First-principles data

tetragonal germanium dioxide, scandium on the germanium site, charge 0, spin 1/2, about Cs symmetry, nucleus: Ge with 6 O at 1.81 to 1.95 Å, 1.95 Å from the atom with the most spin by DD-PBE0 on HSE06 geometries (remark: the isotropic part lacks core polarization) => ⁷³Ge isotropic HF parameter a 6.91 MHz, ⁷³Ge anisotropic hf coupling A_aniso (A∥ = A_iso + 2A_aniso) 0.23 MHz
zincblende Si0.5Ge0.5, zinc on the silicon site, an ordered alloy, charge -1, spin 1/2, about Cs symmetry, nucleus: Ge with 4 Si at 2.40 to 2.41 Å, 3.89 Å from the atom with the most spin by r2SCAN on HSE06 geometries (remark: probably depends on the cell's size; the isotropic part lacks core polarization) => ⁷³Ge isotropic HF parameter a -4.32 MHz, ⁷³Ge anisotropic hf coupling A_aniso (A∥ = A_iso + 2A_aniso) -1.80 MHz
diamond-cubic Ge (Fd-3m), C on Ge's site next to N on Ge's site, at the measured lattice, charge -2, spin 1/2, about C1 symmetry, nucleus: Ge with 3 Ge at 2.49 to 2.54 Å, 3.22 Å from the atom with the most spin by DFT-HSE06 (remark: probably depends on the cell's size; rough, as it's sensitive to the k-mesh; the isotropic part lacks core polarization) => ⁷³Ge isotropic HF parameter a -145 MHz, ⁷³Ge anisotropic hf coupling A_aniso (A∥ = A_iso + 2A_aniso) -5.32 MHz